DFT results

## monoclinic ordered LuTa0.5Nb0.5O4 (space group P2), biaxially strained by +1.2% in the (010) plane
PBE results
remark: doubtful
ΔE vs. the undeformed cell: 3.303 meV atom⁻¹

## monoclinic NaYC2O6 (space group C2), -0.8% uniaxial strain parallel to [100]
PBE results
ΔE vs. the undeformed cell: 0.288 meV atom⁻¹
longitudinal stress in uniaxial tension (+) or compression (−): -0.697 GPa

## tetragonal CaYPS (space group P4/mmm), biaxially strained by -2.4% in the (100) plane
MACE-MPA-0 (machine-learned potential) results
ΔE vs. the undeformed cell: 11.99 meV atom⁻¹
mean biaxial stress (tension positive): -3.612 GPa

## trigonal Cd4As2S (space group P3m1), biaxially strained by -2% in the (0001) plane
MACE-MPA-0 (machine-learned potential) results
ΔE vs. the undeformed cell: 6.190 meV atom⁻¹
mean biaxial stress (tension positive): -1.671 GPa

## tetragonal Fe2Ni (space group I4/mmm), biaxially strained by +1.6% in the (001) plane
MACE-MPA-0 (machine-learned potential) results
ΔE vs. the undeformed cell: 3.435 meV atom⁻¹
mean biaxial stress (tension positive): 2.763 GPa

## tetragonal MnCd3 (space group P4/mmm), +0.75% [100]/[001] shear strain
MACE-MPA-0 (machine-learned potential) results
remark: doubtful: it relaxed to a cell whose proportions differ from the given one's by over 8%
ΔE vs. the undeformed cell: 0.094 meV atom⁻¹
tangential stress: 0.207 GPa

## monoclinic MgCd2 (space group C2/m), (001) biaxial strain, ε_∥ = +2%, ε_⊥ = 0
MACE-MPA-0 (machine-learned potential) results
ΔE vs. the undeformed cell: 4.332 meV atom⁻¹
mean biaxial stress (tension positive): 1.498 GPa

## monoclinic Hf2TiIrSi4 (space group Pm), -0.75% uniaxial strain parallel to [010]
PET-OMAD-S (machine-learned potential) results
ΔE vs. the undeformed cell: -0.016 meV atom⁻¹
longitudinal stress in uniaxial tension (+) or compression (−): 0.459 GPa

## rhombohedral Ru3Co3Ni (space group R3m), [0001] axis strained by +3%, remaining dimensions unchanged
MACE-MPA-0 (machine-learned potential) results
ΔE vs. the undeformed cell: 12.84 meV atom⁻¹
longitudinal stress in uniaxial tension (+) or compression (−): 10.54 GPa

## trigonal ordered Hf0.25Zr0.25Ti0.5Se2 (space group P3m1), biaxially strained by +2% in the (0001) plane
r2SCAN+D3(BJ) results
ΔE vs. the undeformed cell: 7.717 meV atom⁻¹
mean biaxial stress (tension positive): 2.659 GPa

## A-type scandium oxide, +1.2% uniaxial strain parallel to [11-20]
rigid-ion Morse (force field) results
remark: doubtful: it relaxed to a cell whose proportions differ from the given one's by over 8%
ΔE vs. the undeformed cell: -7.303 meV atom⁻¹
longitudinal stress in uniaxial tension (+) or compression (−): -8.414 GPa

## trigonal MnAs2O6 (space group P-31m), -2.4% uniaxial strain parallel to [11-20]
SevenNet-0 (machine-learned potential) results
ΔE vs. the undeformed cell: 4.346 meV atom⁻¹
longitudinal stress in uniaxial tension (+) or compression (−): -5.278 GPa

## orthorhombic MgNi2P (space group Pnma), [001] axis strained by +1%, remaining dimensions unchanged
PET-MAD-S 1.6 (machine-learned potential) results
ΔE vs. the undeformed cell: 0.620 meV atom⁻¹
longitudinal stress in uniaxial tension (+) or compression (−): 1.602 GPa

## tetragonal Ba3TaTi2O9 (space group P4/mmm), -1% uniaxial strain parallel to [110]
MACE-MPA-0 (machine-learned potential) results
ΔE vs. the undeformed cell: 1.037 meV atom⁻¹
longitudinal stress in uniaxial tension (+) or compression (−): -2.442 GPa

## tetragonal ordered Hf0.5Zr0.5O2 (space group I4_1/a), [001] axis strained by +1%, remaining dimensions unchanged
PBE results
ΔE vs. the undeformed cell: 0.723 meV atom⁻¹
longitudinal stress in uniaxial tension (+) or compression (−): 2.479 GPa

## hexagonal Na2SrSnO4 (space group P-6m2), [0001] axis strained by +1.6%, remaining dimensions unchanged
PBE results
ΔE vs. the undeformed cell: 1.378 meV atom⁻¹
longitudinal stress in uniaxial tension (+) or compression (−): 1.851 GPa

## orthorhombic Ba2TiSnO6 (space group Amm2), +2.4% uniaxial strain parallel to [100]
PET-OMat-S (machine-learned potential) results
ΔE vs. the undeformed cell: 4.575 meV atom⁻¹
longitudinal stress in uniaxial tension (+) or compression (−): 4.216 GPa

## CdHg2SeTe2 (space group P3m1), +1.8% shear strain between [1-100] and [11-20]
PET-OMAD-S+D3(BJ) (machine-learned potential) results
ΔE vs. the undeformed cell: 0.390 meV atom⁻¹
tangential stress: 0.243 GPa

## ordered Sn0.5Ge0.5SSe, nanosheet, ε = +2% along the shortest lattice translation, zero transverse strain
MACE-MPA-0 (machine-learned potential) results
ΔE vs. the undeformed cell: 2.830 meV atom⁻¹
uniaxial stress (tension positive): 1.129 N/m

## hexagonal zirconium tribromide (space group P6_3/mcm), biaxially strained by +2.4% in the (11-20) plane
r2SCAN+D3(BJ) results
ΔE vs. the undeformed cell: 5.428 meV atom⁻¹
mean biaxial stress (tension positive): 1.200 GPa

## CuAu-I-type GaSb0.5As0.5, (100) biaxial strain, ε_∥ = +1.6%, ε_⊥ = 0
PBEsol results
ΔE vs. the undeformed cell: 5.457 meV atom⁻¹
mean biaxial stress (tension positive): 2.169 GPa

## cubic K2AgCoF6 (space group Fm-3m), biaxially strained by -0.5% in the (001) plane
PET-OMat-S (machine-learned potential) results
ΔE vs. the undeformed cell: 0.230 meV atom⁻¹
mean biaxial stress (tension positive): -0.478 GPa

## tetragonal RuFe2Pt (space group P4/mmm), +1.6% uniaxial strain parallel to [110]
PET-OMat-S (machine-learned potential) results
ΔE vs. the undeformed cell: 2.040 meV atom⁻¹
longitudinal stress in uniaxial tension (+) or compression (−): 3.054 GPa

## ZnCdSeTe (space group P3m1), -1% biaxial strain in the (11-20) plane
Stillinger-Weber (force field) results
ΔE vs. the undeformed cell: 1.731 meV atom⁻¹
mean biaxial stress (tension positive): -0.997 GPa